First-principles data

Formula & System & Theory & Remark & Barrier height measured from the adsorbed state [eV] & Transition-state energy relative to the separated reactants [eV] \\
\hline
amorphous HfO2 with 6.7 OH per nm² & reaction O-H* + SiMe2(C2H4CF3)(NMe2) → O-SiMe2(C2H4CF3)* + HNMe2 (SiMe2(C2H4CF3)(NMe2) = (dimethylamino)dimethyl(3,3,3-trifluoropropyl)silane), 1.19 nm² cell & ωB97M-V//r2SCAN+rVV10 & r2SCAN+rVV10 missed its lab check on barriers; a higher saddle may lie on the way; one patch of a glass that a learned potential made & 1.01 & -0.50 \\